DFT results

monoclinic hafnium platinum silicide (HfPt$_{7}$Si$_{8}$) (Pm, No. 6) / DFT (r2SCAN) / formation energy -0.6 eV per atom
rhombohedral intermetallic Fe$_{2}$Co$_{4}$InAl (R$\bar{3}$m, No. 166) / WC (remark: doubtful: it includes the strain energy of another functional's geometry) / formation energy -0.1 eV per atom
tetragonal BaTaAsO$_{2}$ (P4/mmm, No. 123) / DFT (LDA) (remark: doubtful: it includes the strain energy of another functional's geometry) / formation energy -2.0 eV per atom
Fe2IrNi2 (R-3m) / MACE-MPA-0 (machine-learned potential) (remark: not the ground state) / formation energy 0.1 eV per atom
CuInSnO4 (Pmc21) / DFT (PBEsol) (remark: doubtful: it includes the strain energy of another functional's geometry) / formation energy -1.3 eV per atom
trigonal Zn$_{4}$SSe$_{3}$ (P3m1, No. 156) / DFT (r2SCAN) / formation energy -0.9 eV per atom
trigonal VSiC$_{2}$ (P3m1, No. 156) / PW91 / formation energy 0.0 eV per atom
hexagonal cadmium zinc telluride (CdZnTe$_{2}$) (P6$_{3}$mc, No. 186) / DFT (PBEsol) (remark: doubtful: it includes the strain energy of another functional's geometry) / formation energy -0.4 eV per atom
monoclinic Si$_{4}$GeSn$_{3}$ (Cm, No. 8) / DFT (PBEsol) / formation energy 0.1 eV per atom
tetragonal strontium magnesium oxide (SrMgO$_{2}$) (P4/mmm, No. 123) / r2SCAN+rVV10 / formation energy -2.7 eV per atom
Sr6Gd2W3O18 (R-3m) / PBE+U / formation energy -3.0 eV per atom
HfV3Si4 (Pmm2) / PET-OMAD-S (machine-learned potential) / formation energy -0.4 eV per atom